Simulation summary

formula; symmetry; method; result
monoclinic Bi3InTe6; C2/m; r2SCAN+rVV10; "volumetric mass density 7.33 g/cc; formation energy ΔEcp relative to the most competing phases 14 meV atom⁻¹; cohesive energy 2.82 eV atom⁻¹"
VSe2; F-43m; r2SCAN+rVV10; "volumetric mass density 5.64 g/cc; cohesive energy 4.25 eV atom⁻¹; density of states at the Fermi level 0.748 per eV per atom"
orthorhombic Ba2BeO5Sr2; Immm; r2SCAN; "volumetric mass density 5.46 g/cc; formation energy ΔEcp relative to the most competing phases 76 meV atom⁻¹; cohesive energy 5.41 eV atom⁻¹"
monoclinic Mo2SiZr2; C2/m; r2SCAN; "volumetric mass density 7.52 g/cc; formation energy ΔEcp relative to the most competing phases 102 meV atom⁻¹; cohesive energy 5.88 eV atom⁻¹; density of states at the Fermi level 0.73 per eV per atom"
tetragonal HgMgTe4Zn2; I-42m; r2SCAN+rVV10; "volumetric mass density 5.81 g/cc; formation energy ΔEcp relative to the most competing phases 18 meV atom⁻¹; cohesive energy 2.54 eV atom⁻¹"
trigonal Ag5CsNi3; P3; r2SCAN; "volumetric mass density 6.50 g/cc; formation energy ΔEcp relative to the most competing phases 93 meV atom⁻¹; cohesive energy 3.13 eV atom⁻¹; density of states at the Fermi level 0.60 per eV per atom"
tetragonal Ir2O5Sr; P42/mnm; r2SCAN+rVV10; "volumetric mass density 9.39 g/cc; formation energy ΔEcp relative to the most competing phases 97 meV atom⁻¹; cohesive energy 5.38 eV atom⁻¹; density of states at the Fermi level 0.39 per eV per atom"
monoclinic AgAu5Se3; P21/m; r2SCAN+rVV10; "volumetric mass density 11.50 g/cc; formation energy ΔEcp relative to the most competing phases 37 meV atom⁻¹; cohesive energy 3.42 eV atom⁻¹; density of states at the Fermi level 0.13 per eV per atom"